10 µm of 2H-AlGa3N4, doped to 7e15 cm⁻³ | DFT-PBEsol | formation enthalpy from the binaries: 4.1 meV per atom
N-doped Cu2O (10^18 cm⁻³) grown at 840 °C with an anion share of 1 | VASP (PBEsol) | log10 of the p-type carrier density in 1/cm³: 20.58
Cd(NH3)2I2 (space group Imma) | r2SCAN+rVV10 | net magnetization: 0.0 μ_B/atom
silicon dimer functionalized with NC– (left) and –NH2 (right) at a strain of −2% | VASP (PBE, half hole) | Si 2p chemical shift for the right-hand atom: 0.69 eV
triclinic Zn2GaSe3Br (space group P1) | r2SCAN+rVV10 | cell volume per atom: 24 A^3/atom
hexagonal LaCuPb (space group P6_3mc) | DFT-r2SCAN | cell volume per atom: 25 A^3/atom
hexagonal CsMgCl3 (space group P6_3/mmc) | r2SCAN+rVV10 | E_ST (hole): 0.77 eV | depth of the in-gap state of the self-trapped hole: 2.44 eV
LaRh6P4 (space group P-6) | DFT-r2SCAN | cell volume per atom: 15 A^3/atom
tetragonal Ce2BiN2 (space group I4/mmm) | DFT-r2SCAN | ΔE_f: -1.5 eV atom⁻¹
tetragonal AlZrTe(0 0 1) slab (space group I4/mmm) | r2SCAN+rVV10 | work function Φ: 5.1 eV
orthorhombic CsNiGe(0 0 1) slab (space group Pnma), no spin | DFT-r2SCAN | work function Φ: 1.9 eV
2H-SnS2(0001) slab (space group P-3m1) | rev-vdW-DF2 | surface energy: 0.1 J m⁻²
aluminum-doped germanium grown at 400 °C with a dopant concentration of 10^18 cm⁻³ | VASP (PBEsol with hybrid band edges) (remark: in holes, at the solubility limit) | log10 of the maximum achievable doping in cm⁻³: 19.70
Na4TiO4 (space group P-1) | DFT-HSE06 | calculated bandgap: 5.0 eV
rhombohedral ThB2C (space group R-3m) | r2SCAN+rVV10 | net magnetization: 0.0 μ_B/atom
sodium-doped SnSe with a dopant concentration of 10^19.6 cm⁻³, grown at 550 °C with anion share 1 and a hydrogen partial pressure of 10^0 bar | VASP (PBEsol) | log10 of the p-type carrier density in 1/cm³: 20.24 | decimal logarithm of the compensation charge density in cm⁻³: 14.71 | common logarithm of the solubility per cubic centimeter: 20.70 | dopant supersaturation: -0.339 eV
cubic perovskite SrHfS3(1 1 0) slab, another cut | DFT-r2SCAN (remark: perhaps lowered by a distortion) | surface energy: 1.5 J m⁻²
orthorhombic GeS | r2SCAN+D4 | sliding energy barrier: 7.49 meV Å⁻²
orthorhombic Ca2SnO4 (space group Pbam) | DFT-r2SCAN | density: 4.79 g/cm³ | E_compound − E_competing phases: -26 meV per atom | cohesive energy E_c: 5.42 eV atom⁻¹
α-CeIr2Si2 | DFT-r2SCAN | density: 11.33 g/cm³ | cohesive energy E_c: 6.64 eV atom⁻¹ | electronic density of states at the Fermi level N(E_F): 0.55 per eV per atom
orthorhombic TlCdCl3 (space group Cmcm) | DFT-HSE06 | calculated bandgap: 4.5 eV
rhombohedral Th3O2N2Se (space group R-3m) | r2SCAN+rVV10 | density: 9.62 g/cm³ | E_compound − E_competing phases: 19 meV per atom | cohesive energy E_c: 7.60 eV atom⁻¹
monoclinic NbIO6 (space group P2_1/c) | r2SCAN+rVV10 | ΔE_f: -1.4 eV atom⁻¹
1000 °C-grown ZnTe + 11% ZnSe alloy (anion share 0.27, P dopant at 10^17.62 atoms/cm³) | VASP (PBEsol) | log10 of the p-type carrier density in 1/cm³: 18.35 | acceptor transition level relative to the VBM: 0.0515 eV | common logarithm of the solubility per cubic centimeter: 20.22 | dopant supersaturation: -1.08 eV